Calculated properties

According to DFT-r2SCAN, Mg<sub>8</sub>In<sub>3</sub>Bi<sub>2</sub> [No. 65] has a ħω_p (intraband, unscreened) of 3.65 eV, a lowest bare plasma energy over all polarisations of 3.29 eV, a first (lowest) plasmon energy of 11.58 eV, a solar absorptance of an opaque sample of 40 %, a daylight transmission at 10 nm thickness of 14 % and a spectral width of the hyperbolic regime of 0.00 eV.